DFT results

r2SCAN predicts that an In atom (bonded to 6 O at 2.07 to 2.31 Å) in amorphous In-Zn-O with In:Zn = 2:1 (defect-free, melt-quenched sample 5) (remark: such values missed their lab check, which had only other elements; a learned potential made the glass) has a nuclear quadrupole interaction constant C_Q(¹¹⁵In) of -157 MHz and an electric field gradient asymmetry parameter of 0.79.
HSE06 on r2SCAN geometries predicts that an In atom (neighbours O at 2.12, 2.14, 2.15, 2.19, 2.29 and 2.45 Å; nearest metal Ga at 3.16 Å; 2.88 Å from the defect) at interstitial H (charge +1; as a hydroxyl; nearest metals Ga at 2.5 Å, Zn at 2.6 Å, Zn at 2.8 Å, In at 2.9 Å and In at 2.9 Å) in amorphous In-Ga-Zn oxide (In:Ga:Zn = 2:3:1) (remark: such values missed their lab check, which had only other elements; a learned potential made the glass) has a nuclear quadrupole interaction constant C_Q(¹¹⁵In) of -185 MHz and an electric field gradient asymmetry parameter of 0.78.
r2SCAN gives an In atom (bonded to 5 O; to 6 O without the defect; 3.56 Å from the defect) at an O vacancy (charge +2; the missing O was bonded to 2 In and 1 Ga; nearest metals In at 2.0 Å, In at 2.1 Å, Ga at 2.4 Å, In at 2.9 Å and Ga at 3.4 Å) in amorphous In-Ga-O with In:Ga = 2:1 (remark: such values missed their lab check, which had only other elements; a learned potential made the glass; includes a lasting rearrangement of the glass) a nuclear quadrupole interaction constant C_Q(¹¹⁵In) of 277 MHz and an electric field gradient asymmetry parameter of 0.47.